Q: What does HSE06 ΔSCF on r2SCAN geometries give for the Cuᵢ–Y_Hf pair in monoclinic HfO₂ (P2₁/c, #14) (charge -2, atom: Y with 7 O at 2.15 to 2.36 Å, part of the defect) (remark: such values missed their lab check, which had only other elements)?
A: The ΔEB(Y 3d) relative to Y_Hf (q = -1) is -0.09 eV.

Task: estimate the r2SCAN meta-GGA result for tetragonal Ir1 O2 (P4₂/mnm, #136) (rutile-type structure, in shear on (001) along [010], other stresses relaxed) (remark: run without spin, though a magnetic state lies lower at the highest stress).
Answer: length of the most stretched Ir–O bond at 35.9% shear strain 2.097 Å, length of the most stretched Ir–O bond at 36.8% shear strain 2.088 Å and length of the most stretched Ir–O bond at 38.5% shear strain 2.073 Å

Task: estimate the r2SCAN+rVV10 result for InMe3 on the adsorbate-free Au(111) surface (coverage 0.86 per nm², intact) (remark: this method missed its lab check; the real surface's reconstruction is left out; at best metastable, as a reacted form is lower in r2SCAN+rVV10).
Answer: energy of adsorption, negative when adsorption is favorable -1.11 eV

Q: What does DD-RSH-CAM give for the point defect Auᵢ in tetragonal ordered In₀.₅Al₀.₅P (P4̄m2, #115)?
A: The nearest-neighbor Au-P distance (charge state +1) is 2.36 Å, the nearest-neighbor Au-P distance (charge state 0) is 2.30 Å and the nearest-neighbor Au-P distance (charge state -1) is 2.30 Å.